a-SiO₂ carrying 1.4 free OH nm⁻², ligand transfer O* + COF2 → O-COF* + F*, which hands F to a top Si atom (originally bonded to 4 O), 1.45 nm² surface cell
functional: r2SCAN+rVV10
remark: one patch of a glass that a learned potential made; the site is in a strained three-membered ring; the surface is metastable, as it has a lower form
d(F–Si) of the new bond in the product: 1.60 Å
d(C–O) of the new bond in the product: 1.32 Å